Calculated properties

We ran GGA-PBEsol on Ba2ZrTiO6 (barium zirconium titanium oxide) [Amm2, orthorhombic] and found that its formation energy per atom is -3.30 eV atom⁻¹.

When WPdGe (tungsten palladium germanide) [P-62m, hexagonal] is calculated with SevenNet-0 (machine-learned potential), the formation energy per atom is -0.03 eV atom⁻¹.

We ran GGA-PBEsol on Li2NiTiS4 (lithium nickel titanium sulfide) [P2/m, monoclinic] and found that its formation energy per atom is -1.09 eV atom⁻¹.

We ran PW91 on ordered Hf0.75Ti0.25N [Cmmm, orthorhombic] (remark: doubtful: it includes the strain energy of another functional's geometry) and found that its formation energy per atom is -1.77 eV atom⁻¹.

We ran GGA-PBEsol on AgInS2 (silver indium sulfide) [Pna21, orthorhombic] and found that its formation energy per atom is -0.44 eV atom⁻¹.

When intermetallic Eu6Pd7Al16 [Fm-3m, cubic] is calculated with PBE+U, the formation energy per atom is -0.60 eV atom⁻¹.

When CoNi3B2 (cobalt nickel boride) [Fmm2, orthorhombic] is calculated with GGA-PBEsol, the formation energy per atom is -0.33 eV atom⁻¹.

We ran GGA-PBEsol on intermetallic LiInPtSn [F-43m, cubic] and found that its formation energy per atom is -0.47 eV atom⁻¹.

We ran GGA-PBE on SiSe2 [C2, monoclinic] (remark: doubtful: it includes the strain energy of another functional's geometry) and found that its formation energy per atom is -0.28 eV atom⁻¹. In the lab, SiSe2 (phase not stated) shows a formation enthalpy of -0.6136 eV/atom (single crystal, 298.15 K, fluorine combustion calorimetry).

When chalcopyrite CuAlS2 is calculated with GGA-PBE, the formation energy per atom is -0.82 eV atom⁻¹.

We ran rVV10 on SnMoS4 (tin molybdenum sulfide) [P-6m2, hexagonal] and found that its formation energy per atom is -0.49 eV atom⁻¹.

We ran GGA-PBEsol on Ba3ZrHf2O9 (barium zirconium hafnium oxide) [P-3m1, trigonal] and found that its formation energy per atom is -3.41 eV atom⁻¹.